DFT results

| Compound | Symmetry | System | Functional | Remark | Result |
|---|---|---|---|---|---|
| [Hf(OH)₆]²⁻(aq) + C₆H₆O₂(aq) ⇌ [Hf(C₆H₄O₂)(OH)₄]²⁻(aq) + 2 H₂O | - | ligand, in any protonation state: catecholate | LC-ωPBE-D3(BJ)/SMD//B3LYP-D4 with no outer waters | not checked against measurements, and ωB97M-V/SMD's mean absolute error on binding constants is 8.1 log units | logarithm of the equilibrium constant (log_10 K) at 25 °C 11.8 |
| titanium(III) nitride | Fm3̄m, no. 225 | interstitial nickel atom | PBEsol on r²SCAN geometries | not checked against measurements | Ni defect formation energy (reference: elemental bulk Ni) 6.07 eV |
| clean Si(111)-2×2 with adatoms | - | gain peak (mostly the scissor of BH2 bonded to Si) in the infrared difference spectrum (after less before, reacting groups only, field normal to the surface, 20 cm-1 line width) of the step BH3(g) → BH2* + H* (at an adatom and the nearest rest atom (bare Si and bare Si)), 1.5 nm² cell | r²SCAN+rVV10 | the product may have lower forms | harmonic vibrational wavenumber ν̃ 1126 cm⁻¹ |
| heavily carbon-doped InAs (F-43m, 1.1×10²¹ dopant atoms/cm³ on 6.25% of the arsenic sites) | - | neutral dopants in a periodic supercell, lattice constants fixed at the undoped r2SCAN+rVV10 values, without SOC | TASK on r²SCAN geometries | the same calculation in HSE06 missed its lab check | calculated Δ(E_C − E_V) on doping for the host-like band edges -0.192 eV |
| clean RuAl(110) slab | - | surface Ru atom (bonded to 6 Al and 4 Ru, and to 2 C of the adsorbate; 0.2 Å above the adsorbate-free surface's top heavy atom) beside intact adsorbed thiophene, surface coverage 1.00 nm⁻² | r²SCAN+rVV10 | at best metastable, as a reacted form is lower | smallest bonded Ru–Al distance 2.55 angstrom; d_max(Ru–Al) 2.73 angstrom; shortest Ru–Ru bond length 3.00 angstrom; length of the longest ruthenium–ruthenium bond 3.11 angstrom; distance from Ru to the nearest C atom of the adsorbate 2.17 angstrom; maximum Ru–C bond distance to the adsorbate 2.31 angstrom |
| amorphous In-Ga-Zn oxide (In:Ga:Zn = 3:1:1) | - | O atom (bonded to 3 In at 2.09 to 2.21 Å), defect-free, quenched sample 4 | HSE06 on r²SCAN geometries | such values missed their lab check; a learned potential made the glass; the sign means little, as η is near 1 | NQCC C_Q for ¹⁷O -1.72 MHz |
| a-InGaZnO (In:Ga:Zn = 2:3:1) | - | Zn atom (bonded to 5 O; 3.02 Å from the defect) at an O vacancy holding one H (charge +1; as H on metal; the missing O was bonded to 1 In, 2 Ga and 1 Zn; nearest metals Ga at 2.0 Å, Ga at 2.2 Å, Zn at 2.2 Å, In at 2.6 Å and Ga at 2.9 Å) | LAK on r²SCAN geometries | such values missed their lab check; a learned potential made the glass; includes a lasting rearrangement of the glass | ⁶⁷Zn quadrupole coupling C_Q (eQV_zz/h) 21.5 MHz |
| threefold-coordinated As with a dangling bond, bonded to one As, one Ga and one In, near the interface of Al₂O₃ on the As-terminated In₀.₅Ga₀.₅As(001) surface | - | 1.4 Å into the In0.5Ga0.5As from interface 2, the lower As-terminated (001) face of In0.5Ga0.5As against Al2O3, total charge 0, reaction: As-H → bare As + H on a nearby anion | r²SCAN + transition-state theory with a kT/h prefactor | one path at one site in one model; not checked against measurements | base-10 logarithm of the zero-point-corrected forward rate in s⁻¹ at 125 °C 5.8; base-10 logarithm of the zero-point-corrected forward rate in s⁻¹ at 400 °C 9.0 |
| gaseous Cu(thd) | - | name: (2,2,6,6-tetramethyl-3,5-heptanedionato)copper | binary-encounter-Bethe (BEB) theory on Hartree-Fock orbitals with an ωB97M-V threshold | not checked against measurements; its ionization threshold is unsure; Hartree-Fock's electronic state may differ from DFT's | maximum total electron-impact ionization cross section 30.2 Å²; electron energy E_max at peak ionization cross section 89 eV |
| amorphous Ga-Zn oxide (Ga:Zn = 1:5) | - | Zn atom (neighbours O at 1.86, 1.91 and 1.91 Å; nearest metal Zn at 2.80 Å; 2.41 Å from the defect) at an O vacancy (charge +2; the missing O was bonded to 4 Zn; nearest metals Zn at 1.9 Å, Zn at 2.4 Å, Zn at 2.7 Å, Zn at 2.8 Å and Ga at 3.1 Å) | HSE06 ΔSCF on r²SCAN geometries | not checked against measurements; a learned potential made the glass; includes a lasting rearrangement of the glass; without the cell's charged background, about 0.2 eV higher per unit of positive charge | Zn 2p core-level shift (CLS) from the mean Zn binding energy in the pristine film 0.97 eV |
| alpha-quartz silicon(IV) oxide | P3₂21, no. 154 | platinum dopant on a silicon site, charge 0, spin 1, about C2 symmetry, nucleus: O with 1 Si at 1.63 Å and 1 Pt at 1.89 Å, 1.89 Å from the atom with the most spin, mean of 2 alike | r²SCAN on HSE06 geometries | in a test radical the isotropic part was over 25% off the all-electron value | ¹⁷O hyperfine coupling (A_xx + A_yy + A_zz)/3 -15.8 MHz; ¹⁷O dipolar hyperfine coupling T (A∥ = a_iso + 2T) -18.6 MHz |
| wurtzite GaN containing 4.17 at.% lanthanum relative to total cations | - | zero pressure, one Ga₄₆La₂N₄₈ SQS, single-domain state | HSE06 | not checked against measurements | 33 component of the piezoelectric stress tensor e 0.83 C m⁻²; 31 component of the piezoelectric stress tensor e -0.43 C m⁻²; 15 component of the piezoelectric stress tensor e -0.34 C m⁻²; effective piezoelectric stress coefficient e31,f of a clamped film -0.66 C m⁻² |
| an extra Li atom in phosphosilicate glass with one P to eight Si | - | charge +1, Fermi level at mid-gap, mean over cells' lowest sites | HSE06 on r²SCAN geometries | not checked against measurements; the glass is a bond-switching model | solution energy with a gas-phase Li atom as reference -3.81 eV |
| tetragonal (P42/nmc) ZrO2 with In on 6.25% of the cation sites and compensating vacancies on 1.56% of the O sites | - | clamped to the polar phase's (111) plane at +2% biaxial strain, in its own lowest orientation, one quasi-random Zr30In2O63 cell | r2SCAN | not checked against measurements; the tetragonal cell is distorted, and is tetragonal only on average | shortest lattice parameter of the pseudocubic cell 5.132 angstrom; intermediate edge length of the pseudocubic cell 5.136 angstrom; pseudocubic long-axis length 5.265 angstrom |
| gas-phase reaction SiHMe(OEt)2 + H2O → SiMe(OH)(OEt)2 + H2 | - | - | PBE0-D3(BJ) | - | transition-state imaginary wavenumber (magnitude) 1258 cm⁻¹; O···H separation in the TS structure for the bond undergoing scission 1.183 angstrom; Si···H separation in the TS structure for the bond undergoing scission 1.795 angstrom; transition-state H-H bond length (bond being formed) 1.052 angstrom; Si-O distance of the forming bond at the TS 1.874 angstrom |
| gas-phase reaction SnMe2(NH2)2 → SnMe2(NH2) + NH2 | - | - | ωB97M(2)//PBE0-D3(BJ) | not checked against measurements | bond-breaking enthalpy at 298 K 323.3 kJ/mol |